Simulation summary

| formula | space group | case | method | remark | result |
|---|---|---|---|---|---|
| Zr4N3O | Cmmm | - | SevenNet-l3i5 (machine-learned potential) | without LO-TO splitting | highest phonon wavenumber at q = 0 (without LO–TO splitting) 518 cm⁻¹ |
| dicobalt nitride | Pnnm, #58 | - | DFT (r2SCAN) | doubtful | heat of formation 0.15 eV/atom |
| V6MnCo | Cmmm | +0.75% biaxial strain in the (010) plane | DFT (r2SCAN) | - | unit-cell edge length a 5.850 Å; unit-cell parameter b 17.33 Å; c lattice constant 5.850 Å; theoretical density 7.048 g cm⁻³; average nearest-neighbor distance 2.512 Å; shortest Co–neighbor distance in the first coordination shell 2.528 Å |
| NbGeO₄ | Cmmm, #65 | (001) plane strained biaxially by +2% | BEEF-vdW | - | V/N 11.3 Å³ per atom |